First-principles data

RPBE gives indium(III) arsenide [F$\bar{4}$3m] (stretched equally in all directions within (100), thickness unconstrained) an average biaxial true stress at 12% equibiaxial strain of 5.40 GPa, an average biaxial true stress at 14% equibiaxial strain of 5.95 GPa, an average biaxial true stress at 16% equibiaxial strain of 6.45 GPa, an average biaxial true stress at 18% equibiaxial strain of 6.90 GPa, an average biaxial true stress at 20% equibiaxial strain of 7.16 GPa and an average biaxial true stress at 21% equibiaxial strain of 7.08 GPa.